Simulation summary

1. 4H-silicon carbide (space group P6$_{3}$mc), complex formed by Cl incorporated on the C sublattice and a missing C atom, 4H polytype, charge +2, spin 1/2, on the quasi-cubic site of C and the quasi-cubic site of C, about C1 symmetry, nucleus: Si with 4 C at 1.88 to 1.89 Å, 6.25 Å from the atom with the most spin: DD-PBE0 on HSE06 geometries (remark: the isotropic part lacks core polarization) isotropic ²⁹Si hyperfine coupling a -15.5 MHz, axial ²⁹Si hyperfine coupling b (A∥ = a + 2b) -2.36 MHz
2. silicon-I, complex formed by an interstitial C atom and an interstitial C atom, charge -1, spin 1/2, about Cs symmetry, nucleus: Si with 4 Si at 2.31 to 2.36 Å, 3.35 Å from the atom with the most spin, mean of 2 alike: PBEsol on HSE06 geometries (remark: the isotropic part lacks core polarization) isotropic ²⁹Si hyperfine coupling a -67.8 MHz, axial ²⁹Si hyperfine coupling b (A∥ = a + 2b) -4.94 MHz
3. alpha-quartz silica, B incorporated on the Si sublattice, charge 0, spin 1/2, about C1 symmetry, nucleus: Si with 4 O at 1.61 Å, 4.14 Å from the atom with the most spin: DFT-HSE06 (remark: the isotropic part lacks core polarization) isotropic ²⁹Si hyperfine coupling a -0.87 MHz, axial ²⁹Si hyperfine coupling b (A∥ = a + 2b) -0.34 MHz
4. β-Si3N4 (space group P63/m), P on Si's site next to interstitial O, charge 0, spin 1/2, about Cs symmetry, nucleus: Si with 4 N at 1.72 to 1.73 Å, 1.72 Å from the atom with the most spin, mean of 2 alike: PBEsol on HSE06 geometries (remark: the isotropic part lacks core polarization) isotropic ²⁹Si hyperfine coupling a 25.4 MHz, axial ²⁹Si hyperfine coupling b (A∥ = a + 2b) 0.77 MHz
5. zinc-blende SiGe (space group F$\bar{4}$3m), missing Ge atom, an ordered alloy, charge -3, spin 1/2, about C2v symmetry, nucleus: Si with 4 Ge at 2.40 to 2.43 Å, 4.32 Å from the atom with the most spin, mean of 4 alike: DD-PBE0 on HSE06 geometries (remark: a lower, rearranged state exists; the state is in doubt; the isotropic part lacks core polarization) isotropic ²⁹Si hyperfine coupling a -13.0 MHz, axial ²⁹Si hyperfine coupling b (A∥ = a + 2b) -2.23 MHz
6. sinoite (disilicon dinitride oxide), Ti incorporated on the Si sublattice, charge -1, spin 1/2, about C1 symmetry, nucleus: Si with 1 O at 1.63 Å and 3 N at 1.67 to 1.74 Å, 3.23 Å from the atom with the most spin: PBEsol on HSE06 geometries (remark: the isotropic part lacks core polarization) isotropic ²⁹Si hyperfine coupling a -47.2 MHz, axial ²⁹Si hyperfine coupling b (A∥ = a + 2b) -1.60 MHz